Computed values

We ran transition-state theory on r²SCAN+rVV10 on the reaction Si-O + H2S → Si-SH + H-O of one molecule with one Si-O bond in hydrogen-free a-SiOC containing 9 at.% carbon (Si42C10O64 cell) (at one 1.67 Å bond picked for a low transition state and for a low product, with the attacked Si bonded to 4 O, and the leaving O to 2 Si at an angle of 133° to the bond) (remark: not checked against measurements; the glass is a bond-switching model; no tunnelling or back reaction) and found that its log10 of the prefactor in s⁻¹ (including the zero-point term, 900 °C) is 11.3.

When rock-salt SrO with 4 Be for Sr in 16 formula units (one quasi-random cell, stress-free, space group P1, pseudocubic axes a ≤ b ≤ c) is calculated with PBEsol on r²SCAN+rVV10 geometries (remark: this method missed its lab check), the optical permittivity along a is 3.49, the optical permittivity along b is 3.56 and the optical permittivity along c is 3.49.

We ran HSE06 + one-dimensional multiphonon theory on the Mg–P complex (Mg_Si–P_Si) in alpha-quartz SiO2 [P3_221] (net spin 0 μB at charge +1 and 1 μB at charge 0, in a metastable form at charge 0) (remark: it has rearranged away from the named sites; a lower electronic state was found; one vibration describes it poorly; from an extrapolated curve; other routes probably dominate; such values missed their lab check badly, and real capture can be far faster) and found that its direct multiphonon capture cross-section at 300 K (electron capture at charge +1) is 6e-15 cm², its direct multiphonon capture cross-section at 150 K (electron capture at charge +1) is 7.5e-15 cm², its direct multiphonon capture cross-section at 450 K (electron capture at charge +1) is 6.1e-15 cm², its direct multiphonon capture coefficient at 300 K (electron capture at charge +1) is 9.9e-08 cm³/s and its activation energy of the capture cross-section near 300 K (electron capture at charge +1) is 0.00 eV.

When a Zn atom (bonded to 5 O; 3.00 Å from the defect) at interstitial H (charge -1; as H on metal; nearest metals Zn at 1.7 Å, Zn at 1.8 Å, Zn at 2.8 Å, Zn at 3.0 Å and In at 3.0 Å) in a-InGaZnO (In:Ga:Zn = 1:1:2) is calculated with LAK on r²SCAN geometries (remark: such values missed their lab check; a learned potential made the glass; usually not the lowest form at this charge), the quadrupole coupling C_Q of ⁶⁷Zn is 15.4 MHz.

When a single Si adatom on the Al(100) surface is calculated with transition-state theory on PBEsol with r²SCAN+rVV10's prefactor (remark: the same calculation in r2SCAN+rVV10 missed its lab check on barriers; may be too low, as the atom has already sunk at this saddle; the prefactor is assumed, and may be tenfold off), the rate per path of exchange with a surface atom (25 °C) is 1.9e+06 s⁻¹, the rate per path of exchange with a surface atom (100 °C) is 3.7e+07 s⁻¹, the rate per path of exchange with a surface atom (250 °C) is 1.1e+09 s⁻¹ and the rate per path of exchange with a surface atom (400 °C) is 7.2e+09 s⁻¹.

When the Hf–vacancy complex (Hf_Ga–V_Ga) in monoclinic Ga2O3 (charge -1, spin 1/2, on the Ga site with 4 O at a mean 1.84 Å and the Ga site with 4 O at a mean 1.84 Å, about Cs symmetry, nucleus: Hf with 6 O at 2.04 to 2.08 Å, part of the defect, 3.74 Å from the atom with the most spin) is calculated with DD-PBE0 on HSE06 geometries (remark: this charge is never the stable one; the isotropic part lacks core polarization), the isotropic ¹⁷⁷Hf hyperfine coupling a is -0.38 MHz and the axial ¹⁷⁷Hf hyperfine coupling b (A∥ = a + 2b) is 0.06 MHz.

We ran PBEsol on r²SCAN geometries on Sn impurity in HfN [Fm-3m] (rich limits set by the pure elements or spontaneous vacancies, ignoring other compounds) (remark: the same calculation in r2SCAN missed its lab check) and found that its equilibrium activation energy of diffusion by Hf vacancies, from its most stable site (Hf-rich) is 5.91 eV, its equilibrium activation energy of diffusion by N vacancies, from its most stable site (Hf-rich) is 4.21 eV, its equilibrium activation energy of diffusion by Hf vacancies, from its most stable site (N-rich) is 4.01 eV and its equilibrium activation energy of diffusion by N vacancies, from its most stable site (N-rich) is 9.90 eV.

When Bi-site Y (Y_Bi) in Aurivillius-phase SrBi2Ta2O9 [Cmc2_1] (with the pure elements as reservoirs) is calculated with rev-vdW-DF2 with HSE06 band edges (remark: not checked against measurements), the formation energy with Fermi level in mid gap is -5.56 eV and the most stable charge with Fermi level in mid gap is 0.00 e.

We ran PBEsol ΔSCF on r²SCAN+rVV10 geometries on an N atom (in C8H24N4Ta; bonded to 2 C and Ta; one of 4 alike) of the adsorbed product of the step O-H* + Ta(NMe2)5 → O-Ta(NMe2)4* + HNMe2 on Ge(100)-(2×1), with one OH and one H on each dimer, and every OH on the same side of the row (coverage 0.78 per nm²) (remark: not checked against measurements; the product may have lower forms) and found that its core-level N 1s binding-energy shift (relative to N bonded to 2 C and Ta in gaseous Ta(NMe2)5, a mean over 5 such atoms) is -0.42 eV.

We ran r²SCAN+rVV10 on a surface Al atom (bonded to 4 O, and to O of the adsorbate; 1.8 Å below the adsorbate-free surface's top heavy atom) beside intact adsorbed BuPO3H2 on amorphous Al2O3 with 7.2 OH per nm² (coverage 0.45 per nm²) (remark: one small patch, and a learned potential made the glass; the surface is metastable, as it has a lower form) and found that its shortest bond length Al-O is 1.83 Å, its longest bond length Al-O is 1.99 Å and its bond length Al-O (to the adsorbate) is 1.85 Å.

When [Ba(C4H4O6)(OH)(H2O)5]⁻ dissolved in water (distorted dodecahedral, singlet, ligand bound by 2 carboxyl O, protonated at alcohol O ×2; ligand, in any protonation state: L-tartrate) is calculated with ωB97M-V/SMD//B3LYP-D4 with no outer waters, the HOMO energy is -9.503 eV, the LUMO energy (may be a diffuse state) is 0.436 eV, the continuum solvation energy is -346.4 kJ/mol and the dipole moment (about the center of mass) is 14.64 D.

We ran HSE06 on r²SCAN geometries on heavily doped GaP (F-43m) with 3.12% substitution of Ga by Mg ([Mg] = 7.7×10²⁰ cm⁻³) (periodic array of neutral dopants, at the undoped r2SCAN lattice, no spin-orbit coupling) (remark: not checked against measurements) and found that its Fermi level below the valence band edge (undoped host with as many holes in jellium) is 0.223 eV.

When amorphous Ru36Ta24N40 (melt-quenched, atoms at rest) is calculated with LDA + Kubo-Greenwood on PBEsol geometries (remark: the same calculation in r2SCAN missed its lab check on glasses; the true value may be far higher, owing to localization; its elements have begun to separate, so it may depend on the cell's size; a learned potential made the glass), the residual resistivity is 272 μΩ cm.

We ran HSE06 hybrid DFT on a Si vacancy near the interface of nitrided SiO2 on Si0.75Ge0.25(110) strained to Si (2.7 Å into the Si0.75Ge0.25 from interface 1, at a site bonded to 2 Ge + 2 Si) (remark: one site in one model; a nearby site is lower; a lower state of another sort isn't counted; the defect moves or rebonds away from this site; includes a wider rearrangement of the stack; its rebonding leaves an atom further out short of a bond; this method missed its lab check) and found that its transition level above valence band of Si0.75Ge0.25 (0/-1) is 0.69 eV, its transition level below conduction band of Si0.75Ge0.25 (0/-1) is 0.21 eV, its transition level above valence band of amorphous SiO2 (0/-1) is 4.46 eV and its transition level below conduction band of amorphous SiO2 (0/-1) is 3.01 eV.

When Ru self-diffusion along the coincidence interface of Ru(0001) with N-terminated TiN(111) (matched at 16:13 surface cells, rotated by 13.9°, TiN strained by 0.3% and 0.3%) is calculated with RPBE (remark: the same calculation in r2SCAN missed its lab check; an idealized interface), the formation energy of the Ru vacancy is 0.64 eV and the formation energy of the Ru self-interstitial is 4.42 eV.

When a N interstitial (N_i) in HfZrO4 [Pc] (net spin 0 μB at charge +5 and 1 μB at charge +4, in a metastable form at charge +5) is calculated with r2SCAN meta-GGA (remark: one charge is never the lowest (negative U); an unsure charge correction; one charge would lose its carrier to a band; a lower structure may be missing; from an extrapolated curve; such values missed their lab check), the relaxation energy (charge +5, from the geometry of charge +4) is 1.29 eV and the Huang Rhys factor (charge +5, from the geometry of charge +4) is 33.

We ran rev-vdW-DF2 on r²SCAN+rVV10 geometries on one aluminum atom on an unsupported, defect-free monolayer of 1T-ZrS2 (remark: the same calculation in r2SCAN+rVV10 missed its lab check) and found that its binding energy (at its deepest site, against the free atom, positive if bound) is 2.67 eV.

When a Zn atom (bonded to 5 O at 2.02 to 2.16 Å) in a-GaZnO (Ga:Zn = 5:1) (defect-free, quenched sample 7) is calculated with r²SCAN with semicore states (remark: such values missed their lab check; a learned potential made the glass), the quadrupole coupling C_Q of ⁶⁷Zn is 25.8 MHz.

We ran r²SCAN+rVV10 on rev-vdW-DF2 geometries on an ordered monolayer of the sulfonic acid C4H10O3S (R-SO3H → RSO3* + H*, R = butyl, H* on a surface anion) on bare rutile TiO2(110) (5.23 molecules per nm², 2 per cell) (remark: this kind of calculation missed its lab check; sensitive to the slab's thickness; such changes were mostly too negative; not every molecule is bonded to the surface; protons moved, so the layer isn't quite the equation's product) and found that its change in work function on coating (the step in the vacuum level, with no band bending) is -1.28 eV.

We ran binary-encounter-Bethe (BEB) theory on G0W0 levels//ωB97X-D3(BJ) on gaseous SiMeI (name: iodo(methyl)silicon) (remark: not checked against measurements) and found that its total electron-impact ionization cross section at 10 eV is 0.328 Å², its total electron-impact ionization cross section at 12 eV is 1.69 Å², its total electron-impact ionization cross section at 15 eV is 3.80 Å², its total electron-impact ionization cross section at 20 eV is 7.03 Å², its total electron-impact ionization cross section at 30 eV is 10.8 Å² and its total electron-impact ionization cross section at 50 eV is 12.8 Å².

We ran r²SCAN ΔSCF on r²SCAN+rVV10 geometries on a C atom (bonded to 2 F and C, and to O of the surface) of intact adsorbed hexafluorobutadiene on pristine (001) facet of m-HfO2 (coverage 0.95 per nm²) (remark: its lab check passed, but had no case like this; the surface is metastable, as it has a lower form; at best metastable, as a reacted form is lower; a bond of the surface opens; less sure, as electrons probably drifted into a level that the hole pulls down) and found that its core-level C 1s binding energy (from the vacuum level of the adsorbate-free surface, calibrated to one measured line) is 296.69 eV.

We ran LAK on r²SCAN geometries on an In atom (bonded to 6 O at 2.14 to 2.29 Å) in amorphous In-Zn oxide (In:Zn = 1:1) (defect-free, quenched sample 6) (remark: such values missed their lab check, which had only other elements; a learned potential made the glass) and found that its quadrupole coupling C_Q of ¹¹⁵In is -77 MHz.

When an unsupported Ø 0.61 nm nanowire with [110] axial orientation, made of Ni [Fm-3m] (7 atoms per repeat) is calculated with DFT (PBEsol), the mean change in bond length on relaxing from the ideal cut is -2.0 % and the largest distance between nuclei across the wire is 4.7 Å.

When a Ga vacancy near the interface of SiO2 on the polar faces of GaN (6.0 Å into the GaN from interface 1, the Ga face, (0001), of GaN against SiO2, at a site bonded to 4 N) is calculated with HSE06 hybrid DFT (remark: one site in one model; a metastable level; the defect moves or rebonds away from this site; not converged with the cell's size; an unsure charge correction; this method missed its lab check), the transition level above valence band of GaN (+3/+2) is 1.22 eV, the transition level below conduction band of GaN (+3/+2) is 1.99 eV, the transition level above valence band of amorphous SiO2 (+3/+2) is 2.24 eV and the transition level below conduction band of amorphous SiO2 (+3/+2) is 5.23 eV.